Within r2SCAN, the Be/AlN(000-1) contact is found to have an interface energy of 1.79 J m⁻². interstitial chlorine at a graded SiO2/Si(001) interface (areal density 1.69 × 10¹⁴ cm⁻²) was studied in HSE06 (remark: another sort of site lies lower; energies inside the insulator are largely the cost of charging the slab; a lone dopant may differ; an idealized interface; this method failed its lab check), where its energy difference, interstitial in the Si interior minus principal interface site equals 2.28 eV, its ΔE_site (O-substitutional, at interface, main interface site = 0) equals -0.19 eV and its energy at an interstitial site in the interface with respect to the main interfacial site equals 0.00 eV. Pnma BaSi2O5(100) on P63/mmc WSe2(0001) was studied in r2SCAN+rVV10 with HSE06 band edges, where its VBO (BaSi2O5 − WSe2) equals -0.91 eV and its CBO (BaSi2O5 − WSe2) equals 4.36 eV. Within r2SCAN, interfacial Si_In in TiN(001)/InP(001) (areal density 0.72 × 10¹⁴ cm⁻²) (remark: the Fermi level reaches a band edge; an idealized interface; this method failed its lab check on Si and Ge) is found to have a dopant-induced shift of the electron Schottky barrier of -0.45 eV. the RhPb2/AlGaSb2(001) contact was studied in r2SCAN with HSE06 band edges (remark: this method failed its lab check), where its Schottky barrier to the conduction band equals 0.53 eV and its Schottky barrier to the valence band equals 0.32 eV. an Al(001)/MoO2(100) stack was studied in r2SCAN+rVV10, where its interfacial distance equals 1.37 angstrom. an In(101)/Ta-ended Ta2B(001) stack was studied in r2SCAN+rVV10, where its interfacial cleavage energy equals 2.57 J m⁻², its W_adh (upper limit 2 × metal surface energy) equals 1.03 J m⁻², its wetting angle θ equals 0 deg and its interfacial distance equals 2.42 angstrom. Within r2SCAN+rVV10, P63/mmc Pm(0001) on P21/c Ba2Bi2O5(100) is found to have a minimum atom–atom distance between film and substrate of 2.25 angstrom and a potential step due to the interface dipole of 0.17 eV. Within r2SCAN+rVV10, Pbca HfO2(010) on R-3c Ga2O3(01-12) is found to have a work of separation (WoS) of 3.10 J m⁻², a minimum atom–atom distance between film and substrate of 1.82 angstrom and a potential step due to the interface dipole of 0.91 eV. Fd-3m Ge(110) on F-43m CuBr(110) was studied in r2SCAN+rVV10 with dielectric-dependent hybrid r2SCAN band edges (remark: not checked against measurements), where its VBO (Ge − CuBr) equals 1.43 eV and its CBO (Ge − CuBr) equals -0.64 eV. In the lab, the interface of Ge with CuBr shows a valence band offset of 0.7 eV (in size, photoemission) and a conduction band offset of 1.6 eV (CuBr's edge is the higher, photoemission). Within r2SCAN, crystalline HfTiC2/HfSiO4, with 4.5 interfacial O atoms per nm² (remark: a learned potential made the glass) is found to have a Φ_m of the separated electrode of 4.590 eV. the junction between Al0.625Ga0.375As0.625Sb0.375 and Al0.5In0.5As on InP(001) was studied in HSE06+SOC, where its CBO (Al0.5In0.5As − Al0.625Ga0.375As0.625Sb0.375) equals -0.444 eV, its VBO (Al0.625Ga0.375As0.625Sb0.375 − Al0.5In0.5As) equals 0.334 eV, its theoretical bandgap of Al0.625Ga0.375As0.625Sb0.375 equals 1.539 eV and its theoretical bandgap of Al0.5In0.5As equals 1.429 eV.